According to PBE+D3(BJ), a 2D sheet of WSe2 (parallel-stacked bilayer, Se on top of Se) has an ionization potential (IP) of 5.0 eV. At the r2SCAN level, a 2D sheet of ZrSSe (bilayer, 180° twist, S on top of Zr) (remark: doubtful) shows an ionization potential (IP) of 6.2 eV. At the MS2 level, a sheet of GaS (two layers, parallel, S over S) shows an ionization potential (IP) of 6.3 eV. According to PBE+D3(BJ), a 2D sheet of SnZnSe2 (bilayer, parallel stacking, Se above a hollow site) (remark: doubtful) has an ionization potential (IP) of 6.1 eV. According to LDA, a 2D sheet of InSe (bilayer, 180° twist, Se on top of In) has an ionization potential (IP) of 5.7 eV. According to r2SCAN, a 2D sheet of WTe2 (parallel-stacked bilayer, Te on top of Te) has an ionization potential (IP) of 4.8 eV. According to PBE+D3(BJ), a sheet of InTe has an ionization potential (IP) of 5.5 eV. At the HSE06 level, a 2D sheet of Bi2Se3 (double layer, interlayer rotation 180°, Se–Se eclipsed across the interface) shows an ionization potential (IP) of 6.1 eV. According to r2SCAN, a 2D sheet of Sb2Te3 (bilayer, 180° twist, Te on top of Sb) (remark: doubtful) has an ionization potential (IP) of 4.7 eV. According to r²SCAN+D3(BJ), a sheet of InS has an ionization potential (IP) of 6.7 eV. According to HSE06, a 2D sheet of ScSbTe3 (double layer, interlayer rotation 180°, Te–Te eclipsed across the interface) (remark: doubtful: the step to a band edge, which was taken from another method's bands, may not hold here) has an ionization potential (IP) of 3.7 eV. At the PBE+D3(BJ) level, a 2D sheet of Sb2Se3 (double layer, interlayer rotation 180°, Se–Se eclipsed across the interface) shows an ionization potential (IP) of 5.2 eV. According to LDA, a 2D sheet of PtSSe (bilayer, 180° twist, Se on top of S) (remark: doubtful) has an ionization potential (IP) of 6.5 eV. At the HSE06 level, a sheet of BSb (two layers, parallel, Sb over B) (remark: doubtful) shows an ionization potential (IP) of 4.9 eV. According to r²SCAN+rVV10, a 2D sheet of Hf2N2IBr (bilayer, 180° twist, I on top of Hf) (remark: doubtful) has an ionization potential (IP) of 5.6 eV. At the LDA level, a 2D sheet of BN (180°-twisted bilayer with N in the hollow position) shows an ionization potential (IP) of 6.2 eV. At the HSE06 level, a 2D sheet of InGaSe2 (180°-twisted bilayer with Se in the hollow position) (remark: doubtful) shows an ionization potential (IP) of 5.8 eV. At the RPBE+D3 level, a 2D sheet of Bi2Te3 (double layer, interlayer rotation 180°, Te–Te eclipsed across the interface) shows an ionization potential (IP) of 5.0 eV. At the PBE+D3(BJ) level, a 2D sheet of SnSe2 (bilayer, 0° twist, Se over deeper-lying Se) shows an ionization potential (IP) of 5.9 eV. At the HSE06@PBE level, a 2D sheet of BiSbSeTe2 (remark: doubtful) shows an ionization potential (IP) of 5.7 eV. According to PBE+D3(BJ), a 2D sheet of SbGaSe2Te (remark: doubtful) has an ionization potential (IP) of 4.4 eV. At the r2SCAN level, a 2D sheet of InScSTe2 (remark: doubtful) shows an ionization potential (IP) of 5.2 eV. At the r²SCAN+D3(BJ) level, a 2D sheet of GaSe (parallel-stacked bilayer, Se on top of Se) shows an ionization potential (IP) of 5.9 eV. At the r2SCAN level, a 2D sheet of MoS2 (180°-twisted bilayer with S in the hollow position) shows an ionization potential (IP) of 5.6 eV.